Computed values

r2SCAN run on CaPtGe (P213) finished: formation energy per atom = -0.94 eV/atom
HSE06+D3 run on trifluorophosphine (PF3) (P213) finished: formation energy per atom = -2.42 eV/atom
r2SCAN run on Be8GeSi2As2Se7 (P-4m2) finished: formation energy per atom = -0.70 eV/atom
r2SCAN run on NaCaIn2S4 (Imma) finished: formation energy per atom = -1.21 eV/atom
r2SCAN run on Al2WCN2 (R3m) finished: formation energy per atom = -0.92 eV/atom
r²SCAN+rVV10 run on InGe2S (P-3m1) finished: formation energy per atom = -0.34 eV/atom
r²SCAN+rVV10 run on SrBi2O6 (P-31m) finished: formation energy per atom = -1.55 eV/atom
r2SCAN run on Y3InC2 (Cmcm) finished: formation energy per atom = -0.50 eV/atom
r2SCAN run on AgHg3 (Pm-3m) finished: formation energy per atom = 0.10 eV/atom
r²SCAN+rVV10 run on Bi2OI4 (P-1) finished: formation energy per atom = -0.65 eV/atom
r2SCAN run on Mg3Au4Zn (P4/mmm) finished: formation energy per atom = -0.52 eV/atom
r2SCAN run on L10 MnPd finished: formation energy per atom = -0.55 eV/atom
r²SCAN+rVV10 run on PtTe5 (C2/m) finished: formation energy per atom = -0.15 eV/atom
r2SCAN run on HfZr2N4 (Imma) finished: formation energy per atom = -1.80 eV/atom
vdW-DF-cx run on HfNb2S9 (P21/m), NSP calculation finished: formation energy per atom = -1.02 eV/atom
r²SCAN+rVV10 run on In4Te7Se3 (P2/m) finished: formation energy per atom = -0.38 eV/atom
r²SCAN+rVV10 run on potassium auride (KAu) (P63/mmc) finished: formation energy per atom = -0.26 eV/atom
HSE06 run on Ga2GeSe (Pna21) finished: formation energy per atom = -0.34 eV/atom
r2SCAN run on wurtzite cadmium(II) oxide finished: formation energy per atom = -1.18 eV/atom [experiment: CdO (NaCl structure, Fm-3m): formation enthalpy = -61 kcal/mol]
r2SCAN run on Sc2RuIr (Fm-3m) finished: formation energy per atom = -0.91 eV/atom
r²SCAN+U run on K3VO3 (C2/m) finished: formation energy per atom = -1.88 eV/atom
r2SCAN run on cadmium indium sulfide (CdIn2S4) (P-42m) finished: formation energy per atom = -0.77 eV/atom
r2SCAN run on Ba3Pb3Ti5SnO18 (Cm) finished: formation energy per atom = -2.81 eV/atom
r2SCAN run on MnCrSe2 (C2/m) finished: formation energy per atom = -0.78 eV/atom